Calculations on the reaction NH3(g) → NH2* + H* (dissociative adsorption; NH2 goes to the Ga atom and H to the N atom) at two bonded surface atoms (bare Ga and bare N) on clean GaN(10-10), strained by −1.5% in its plane (1.28 nm² cell) with r2SCAN+rVV10 yield a zero-point energy correction to the activation energy from the adsorbed state of -0.14 eV, a ZPE correction to the apparent activation barrier, measured from the separated reactants of -0.02 eV and a change in the pre-reaction adsorption energy on including ZPE of 0.12 eV.
Calculations on V_O near the Al₂O₃/4H-SiC(0001) interface (2.9 Å into the amorphous Al2O3 from interface 1, the Si face, (0001), of 4H-SiC against Al2O3, total charge +1, reaction: H in the O vacancy → the vacancy + H on a nearby anion) with r2SCAN + harmonic transition-state theory (remark: one path at one site in one model; only H's modes are counted; no tunnelling; not checked against measurements) yield a forward H/D kinetic isotope effect at 125 °C of 2.1, a forward H/D kinetic isotope effect at 400 °C of 1.7, a H/D KIE for the reverse step at 125 °C of 4.4 and a H/D KIE for the reverse step at 400 °C of 2.6.
Calculations on SiH₃SiH₂(ads) on Si-precovered Rh(211) with an Si areal density of 3.7 × 10^14 cm⁻² (periodic surface cell of 1.07 square nanometres) with optB88-vdW//rev-vdW-DF2 (remark: the same calculation in rev-vdW-DF2 missed its lab check on clean surfaces; a bond is so stretched that an adsorbate may be little more than its pieces; a pose with a barely broken bond is lower; an adsorbed state may be short-lived; the clean surface was searched harder than the layer) yield a shift in adsorption energy vs. the clean surface (positive if weaker) of 0.18 eV.
Calculations on Auᵢ in Nb₄N₃ (space group I4/mmm) with DFT-r2SCAN yield an Au Bader charge of -1.10 e, an Au site moment, m(Au) of 0 Bohr magnetons, a relaxation volume ΔV_rel of 18.3 Å3, a shortest Au-Nb interatomic distance of 2.45 Å and a shortest Au-N interatomic distance of 3.09 Å.